Computed values

1. fluorinated anatase TiO2(001), with 4.7 terminal F per nm², after adsorbing 3.1 HF per nm², 1.28 nm² cell: r²SCAN+rVV10 (remark: a rebuilt layer, which a real surface needn't reach) number of broken back bonds per cell 3
2. TiO₂-terminated tetragonal SrTiO₃(001), initially bare, with 5.0 O per nm² each replaced by 2 Br, surface area of 1.21 nm² per cell: r²SCAN+rVV10 (remark: a rebuilt layer, which a real surface needn't reach) number of broken back bonds per cell 8